Simulation summary

[r2SCAN with a full core hole] amorphous In-Ga-Zn-O (In:Ga:Zn = 4:1:1), O atom (of those within 4 Å) whose 1s level changes most at an O vacancy (charge 0) (remark: such values missed their lab check; a learned potential made the glass; some sites may ionize in a larger cell; some sites aren't minima in HSE06; some sites include a lasting rearrangement of the glass): ⟨ΔE_centroid⟩ (O K-edge XAS, same atom with defect minus without, mean over 12 sites) = -0.09 eV, shift of the intensity-weighted mean energy of the oxygen K-edge absorption from the same atom's defect-free value, minimum over 12 sites = -0.36 eV, change in centroid energy of an atom's O K-edge absorption on introducing the defect, highest of 12 sites = 0.18 eV, O K-edge NEXAFS centroid shift scatter (1σ, N = 12 sites) = 0.19 eV
[PBEsol + transition-state theory with r2SCAN vibrations] Al3Ni5 (space group Cmmm, orthorhombic), 0.2 at.% Al excess, a < b (remark: the same calculation in r2SCAN missed its lab check on diffusion in compounds; a lower path may exist): Ea(Ni, ∥ c, 300 °C) for net transport, non-tracer = 2.75 eV, log₁₀ of the c-axis Ni diffusivity for net mass transport (not the tracer diffusivity) in cm²/s at 100 °C = -39.0, log₁₀ of the c-axis Ni diffusivity for net mass transport (not the tracer diffusivity) in cm²/s at 300 °C = -26.1, log₁₀ of the c-axis Ni diffusivity for net mass transport (not the tracer diffusivity) in cm²/s at 400 °C = -22.5
[CCSD(T)//ωB97X-D3(BJ)] gaseous AsH2(OMe), name: methoxyarsine (remark: not checked against measurements; the ion is at best metastable): AEA = -0.41 eV, vertical electron detachment energy of the anion = 0.60 eV
[harmonic transition-state theory on rev-vdW-DF2] CH3O_ad → HCHO_ad + H_ad on TiSi2(021) (C49 phase, Si termination, axes b > c > a) (remark: this method missed its lab check on barriers): base-10 logarithm of the forward reaction rate constant in s⁻¹ at 200 °C = -4.3, base-10 logarithm of the forward reaction rate constant in s⁻¹ at 300 °C = -1.5, base-10 logarithm of the forward reaction rate constant in s⁻¹ at 400 °C = 0.5
[r2SCAN with spin–orbit coupling + Boltzmann transport with a constant mean free path] PbAu2P2 (space group Cmcm, orthorhombic), structure optimized with r2SCAN, axes chosen so that b > c > a (remark: not checked against measurements): three-axis average of the transverse orbital MR at a field-mean free path product of 100 T nm = 1.8 %, three-axis average of the transverse orbital MR at a field-mean free path product of 1000 T nm = 45 %, orbital Δρ/ρ (B ∥ I, three-axis average, Bℓ = 100 T nm) = 0.40 %, orbital Δρ/ρ (B ∥ I, three-axis average, Bℓ = 1000 T nm) = 8.6 %
[transition-state theory on optB88-vdW//r2SCAN+rVV10] amorphous Ta2O5 with 4.7 OH per nm², reaction MoCl5 → MoCl4* + Cl* at a full inhibitor layer of acetylacetone (enol) (bound by Hacac + OH* → C5H7O2* + H2O; 3.1 per nm²), 1.27 nm² cell, gas at 10 Pa (remark: not checked against measurements; a product has no bond to the surface, and might desorb; a surface atom is drawn up, over an unknown barrier; from a constrained structure, not a true saddle; one patch of a glass that a learned potential made; other bonds change too; the product can fall back, so it assumes a further step that takes 1 s; the slab has a lower form; with estimated vibrations): log10 of net reaction events per site per second at 250 °C, disregarding competing reactions = 3.9, log10 of net reaction events per site per second at 400 °C, disregarding competing reactions = 3.2, log10 of net reaction events per site per second at 550 °C, disregarding competing reactions = 1.1
[r2SCAN+rVV10] 3-layer WSe2 slab with the stacking sequence AbA BcB CaC, site letters run upward through the stack, cations lowercase and anions uppercase: perpendicular separation of neighbouring atomic planes across the gap between layers 1 and 2 from the bottom = 3.282 Å, perpendicular separation of neighbouring atomic planes across the gap between layers 2 and 3 from the bottom = 3.282 Å
[rev-vdW-DF2] the reaction NH3* → NH2* + H* on Rh(111) precovered with 1.9 (Cp) per nm², 1.57 nm² cell: N–H distance in the transition state, breaking bond = 1.66 Å, ν_imag of the transition state (magnitude, slab frozen) = 908 1/cm, net atomic Bader charges summed over the adsorbate in the transition state = -0.21 e, ZPE difference between transition state and initial state = -0.27 eV
[r2SCAN+rVV10] Ru(0001) slab with an ordered (2×2) overlayer of O adatoms in threefold hcp positions (¼ monolayer), Cl atom (bonded to Al, and to Ru of the surface) of intact adsorbed AlCl3, adsorption density 0.99 nm⁻²: Cl-Al bond distance = 2.25 Å, adsorbate–surface Cl–Ru bond length = 2.49 Å, vertical distance above the highest heavy atom of the adsorbate-free surface = 1.3 Å
[HSE06] t-HfO2, Al-for-Hf substitution: closest aluminum–oxygen distance, charge state +1 = 1.80 Å, displacement of Al from the lattice site in charge state +1 = 0.56 Å, closest aluminum–oxygen distance, charge state -1 = 1.84 Å, displacement of Al from the lattice site in charge state -1 = 0.01 Å
[r2SCAN+rVV10] Nb(110) with 3.3 Cl per nm² on its terrace, etch step *NbCl4 + *Cl → NbCl5(g) (the Nb is an adatom, and takes Cl from the terrace), 1.23 nm² cell (remark: not checked against measurements): ΔE_rxn (to separated products) = 7.47 eV
[r2SCAN] wurtzite GaN with Sc on 16.7% of the cation sites, (0001) film at -3% biaxial strain, one quasi-random Ga40Sc8N48 cell, lowest unconstrained path found for polarization reversal in 48 formula units (remark: not checked against measurements): barrier height for polarization switching = 109.3 meV per formula unit